According to r²SCANh, Bi₈Ga₁₄TiRuO₃₆ (P2, monoclinic) has a computed Eg of 1.33 eV.
According to r²SCAN, Mo3Fe3GeP2 (P-62m) has a computed Eg of 0.00 eV.